rSCAN run on Ga2CoHf6 (P-62m), under 8 GPa pressure finished: density of states within about 0.2 eV of the Fermi level = 0.977 states/eV per atom
DFT (PBEsol) run on PtBa2LiO6 (P4/mmm) finished: density of states within about 0.2 eV of the Fermi level = 1.016 states/eV per atom